- Ba2CdB2O6 (C2/m), +1% uniaxial strain along [010]: DFT-r2SCAN E(ε) − E(0) 0.685 meV atom⁻¹, uniaxial stress (+ tensile, − compressive) 1.614 GPa